N on B's site in h-BN in P63/mmc (at the measured lattice, charge +1, spin 1/2, about D3h symmetry, nucleus: B with 3 N at 1.42 to 1.48 Å, 2.5 Å from the atom with the most spin, mean of 6 alike) was studied in HSE06 (remark: in a test radical the isotropic part was over 25% off the all-electron value), where its isotropic component of the boron-11 hyperfine interaction equals -3.62 MHz and its b(¹¹B) (A∥ = a + 2b) equals 0.80 MHz.